Computed values

tricobalt nitride (P6322), Al substitutional on Co (Al_Co), substituted fraction x = 1/18 by SOGGA (remark: doubtful: it includes the strain energy of another functional's geometry) => substitution energy -0.75 eV